Simulation summary

| Formula | Space group | Case | Functional | Ta–O nearest-neighbour bond length for charge 0 [Å] |
|---|---|---|---|---|
| HfZrO4 (HZO) | P-1, #2 | Ta(i) defect, atomically ordered alloy | HSE06 hybrid DFT | 2.05 |